Computed values

hexagonal FrCaI3 (P63/mmc, hexagonal); r²SCAN+rVV10; DOS effective mass md* of the conduction band 0.77 m_e; Nc at room temperature 1.7e+19 cm⁻³; spacing of the two lowest CBs 0.61 eV; effective mass of a hole (m*h) 1.2 m_e; valence-band density-of-states effective mass 1.3 m_e; Nv at room temperature 3.7e+19 cm⁻³
Cs2CaYbP2 (P-4m2); r²SCAN+rVV10; Bader partial charge averaged over Cs sites 0.66 e; Bader partial charge averaged over Ca sites 1.38 e; Bader partial charge averaged over Yb sites 1.34 e; Bader partial charge averaged over P sites -2.02 e
orthorhombic KNaAuSb (Amm2, orthorhombic); r²SCAN+rVV10; DOS effective mass md* of the conduction band 0.30 m_e; Nc at room temperature 4.1e+18 cm⁻³; spacing of the two lowest CBs 0.48 eV; effective mass of a hole (m*h) 0.96 m_e; valence-band density-of-states effective mass 0.90 m_e; Nv at room temperature 2.1e+19 cm⁻³
Y3RuCu (Pmmn); r2SCAN; number of 4d electrons per yttrium atom in filled states 2.0; mean energy of the filled yttrium 4d states measured from the Fermi level -1.77 eV; number of 4d electrons per ruthenium atom in filled states 7.6; mean energy of the filled ruthenium 4d states measured from the Fermi level -1.99 eV; number of 3d electrons per copper atom in filled states 9.7; mean energy of the filled copper 3d states measured from the Fermi level -3.30 eV
Y3IrAg2In3 (P-62m); r2SCAN; unscreened plasma energy of the conduction electrons 3.46 eV; lowest bare plasma energy over all polarisations 2.75 eV; energy of the lowest plasmon mode 12.45 eV; αs (opaque sample) 45 %; visible transmittance T_vis at a film thickness of 10 nm 26 %; hyperbolic bandwidth 0.00 eV
monoclinic Rb3Ba2PaTe6 (C2/m, monoclinic); r²SCAN+rVV10; Bader partial charge averaged over Rb sites 0.79 e; Bader partial charge averaged over Ba sites 1.40 e; Bader partial charge averaged over Pa sites 1.97 e; Bader partial charge averaged over Te sites -1.19 e
tetragonal Rb3AuH6 (I4/mmm, tetragonal); r2SCAN; formation energy per atom -0.19 eV/atom
orthorhombic BaAg5In7 (Imm2, orthorhombic); r2SCAN; unscreened plasma energy of the conduction electrons 4.63 eV; lowest bare plasma energy over all polarisations 4.51 eV; energy of the lowest plasmon mode 10.06 eV; plasmonic quality factor −ε1/ε2 at 633 nm 0.87; αs (opaque sample) 25 %; visible transmittance T_vis at a film thickness of 10 nm 18 %